* O_i in low-density a-InGaZnO4 (ρ = 5.53 g/cm³), charge -2, as an oxide ion, with O bonded to Ga at 1.80 Å, Zn at 2.07 Å, In at 2.13 Å: r²SCAN (remark: a learned potential made the glass) harmonic frequency of the defect's highest localized mode with the host clamped 648 cm-1, Bader charge q_Bader of that O -1.28 e
* α-cristobalite SiO2(101) with 4.9 single silanols per nm², C atom (in C3H10N, which has no bond to the surface; bonded to 2 H, N and C) of reacted HNEtMe (turned into C3H10N (with H from the slab, with no bond to the surface)), coverage 0.61 per nm²: HSE06 ΔSCF on r2SCAN+rVV10 geometries (remark: not checked against measurements; other products may be lower) core-level C 1s binding-energy shift (relative to C bonded to 2 H, N and C in gaseous HNEtMe) 0.82 eV